Calculated properties

| crystal | symmetry | case | theory | result | measured |
|---|---|---|---|---|---|
| cinnabar (HgS) | P3221 | -1% biaxial strain in the (0001) plane | PBE+D3(BJ) | a-axis lattice constant 4.124 Å; lattice parameter c 9.574 Å; theoretical density 8.220 g/cm³; average nearest-neighbor distance ⟨d_NN⟩ 2.413 Å; shortest Hg–X distance (X in the first shell) 2.413 Å; maximum first-shell bond length around mercury 2.413 Å | unstrained HgS (cinnabar, P3121): a = 4.15, c = 9.5 Å; unstrained HgS (trigonal, red, P3121): density 8.1 g/cm³ (293 K) |
| monoclinic Pb7SSe3Te3 | Cm, No. 8 | - | r2SCAN | a-axis lattice constant 14.09 Å; lattice parameter b 6.335 Å; lattice parameter c 9.981 Å; theoretical density 7.921 g/cm³; average nearest-neighbor distance ⟨d_NN⟩ 3.040 Å; lattice angle β of the conventional cell 98.28 deg | - |
| orthorhombic ordered Mg0.5Cd0.5S0.75Se0.25 | Cmmm, No. 65 | -1% biaxial strain in the (010) plane | PBE | a-axis lattice constant 7.623 Å; lattice parameter b 10.99 Å; lattice parameter c 3.810 Å; theoretical density 4.668 g/cm³; average nearest-neighbor distance ⟨d_NN⟩ 2.684 Å; shortest Cd–X distance (X in the first shell) 2.694 Å | - |
| tetragonal Mn2FeCo | P4mm, No. 99 | - | PBE | a-axis lattice constant 2.814 Å; lattice parameter c 5.779 Å; theoretical density 8.151 g/cm³; average nearest-neighbor distance ⟨d_NN⟩ 2.441 Å; shortest Mn–X distance (X in the first shell) 2.447 Å; maximum first-shell bond length around manganese 2.488 Å | - |
| tetragonal ordered Sr0.5Ca0.5HfO3 | P4/mmm, No. 123 | - | LDA | a-axis lattice constant 5.725 Å; lattice parameter c 4.047 Å; theoretical density 7.269 g/cm³; average nearest-neighbor distance ⟨d_NN⟩ 2.191 Å; shortest Ca–X distance (X in the first shell) 2.854 Å; maximum first-shell bond length around calcium 2.862 Å | - |
| rhombohedral PbHgTe2 | R3m, No. 160 | - | r2SCAN+D3(BJ) | a-axis lattice constant 4.566 Å; lattice parameter c 25.42 Å; theoretical density 7.196 g/cm³; average nearest-neighbor distance ⟨d_NN⟩ 2.890 Å; shortest Hg–X distance (X in the first shell) 2.742 Å; maximum first-shell bond length around mercury 3.049 Å | - |
| orthorhombic BaAg2ZrTe4 | Cmm2, No. 35 | at 2 GPa | PBE | a-axis lattice constant 8.683 Å; lattice parameter b 10.39 Å; lattice parameter c 5.807 Å; theoretical density 6.054 g/cm³; average nearest-neighbor distance ⟨d_NN⟩ 2.832 Å; shortest Te–X distance (X in the first shell) 2.715 Å | - |
| Sn2GeSi2 | Imm2 | +1.2% uniaxial strain along [100] | r2SCAN | a-axis lattice constant 4.202 Å; lattice parameter b 4.203 Å; lattice parameter c 29.79 Å; theoretical density 4.625 g/cm³; average nearest-neighbor distance ⟨d_NN⟩ 2.519 Å; shortest Sn–X distance (X in the first shell) 2.587 Å | - |
| triclinic CsMnW2O8 | P-1, No. 2 | - | PBE+U | a-axis lattice constant 5.446 Å; lattice parameter b 5.611 Å; lattice parameter c 8.798 Å | - |
| trigonal SiC2 | P-3m1, No. 164 | - | PBEsol | a-axis lattice constant 2.913 Å; lattice parameter c 7.421 Å; theoretical density 3.172 g/cm³; average nearest-neighbor distance ⟨d_NN⟩ 1.632 Å | - |
| rhombohedral La4Zr3O12 | R-3, No. 148 | +1% biaxial strain in the (0001) plane | PBEsol | a-axis lattice constant 5.863 Å; lattice parameter c 26.13 Å; theoretical density 6.541 g/cm³; average nearest-neighbor distance ⟨d_NN⟩ 2.150 Å; shortest Zr–X distance (X in the first shell) 2.058 Å; maximum first-shell bond length around zirconium 2.171 Å | - |
| orthorhombic NbW2Mo | Cmm2, No. 35 | - | PBEsol | a-axis lattice constant 3.171 Å; lattice parameter b 4.493 Å; lattice parameter c 8.979 Å; theoretical density 14.45 g/cm³; average nearest-neighbor distance ⟨d_NN⟩ 2.718 Å; shortest W–X distance (X in the first shell) 2.703 Å | - |